{"compound": "niningerite (MgS)", "system": "(110) surface, 9.2 Å film", "method": "PW91", "remark": "doubtful: it includes the strain energy of another functional's geometry", "surface energy per unit area [J/m²]": 0.94}
{"compound": "LaMn2Si2", "space_group": "I4/mmm", "system": "(101) surface, 11.3 Å film", "method": "SevenNet-0 (machine-learned potential)", "surface energy per unit area [J/m²]": 1.35}
{"compound": "Co3Ag (100)", "space_group": "I4/mmm", "system": "3.7 Å film", "method": "EAM (force field)", "surface energy per unit area [J/m²]": 1.55}
{"compound": "SrLi4CTe (11-20)", "space_group": "R3m", "system": "4.3 Å film", "method": "PBEsol", "remark": "doubtful: it includes the strain energy of another functional's geometry", "surface energy per unit area [J/m²]": 0.35}
{"compound": "PbSb2O6-type SrSb2O6 (10-11)", "space_group": "P-31m", "system": "14.0 Å film", "method": "PBEsol", "surface energy per unit area [J/m²]": 0.89}
{"compound": "NbMo2 (0001)", "space_group": "P-3m1", "system": "11.2 Å film", "method": "PBE", "surface energy per unit area [J/m²]": 3.06}
{"compound": "cubic CdS (110)", "space_group": "F-43m", "system": "10.4 Å film", "method": "PET-MAD-S 1.6 (machine-learned potential)", "surface energy per unit area [J/m²]": 0.46}
{"compound": "baddeleyite TiO2 (001)", "system": "10.0 Å film", "experimental value": "TiO2 (rutile, P42/mnm): mean surface energy 2.2 J/m² (surface enthalpy)", "method": "MACE-MPA-0+D3(BJ) (machine-learned potential)", "surface energy per unit area [J/m²]": 0.97}
{"compound": "TiSiO4 (100)", "space_group": "C2/m", "system": "8.9 Å film", "method": "PBE", "remark": "doubtful: it includes the strain energy of another functional's geometry", "surface energy per unit area [J/m²]": 0.81}
{"compound": "Al3PAs2 (11-20)", "space_group": "P3m1", "system": "6.0 Å film", "method": "optB88-vdW", "remark": "doubtful: it includes the strain energy of another functional's geometry", "surface energy per unit area [J/m²]": 1.00}
{"compound": "AuZr2 (001)", "space_group": "I4/mmm", "system": "11.4 Å film", "method": "SevenNet-l3i5 (machine-learned potential)", "surface energy per unit area [J/m²]": 1.68}
{"compound": "delta-WN (11-20)", "system": "7.2 Å film", "method": "r²SCAN", "surface energy per unit area [J/m²]": 1.93}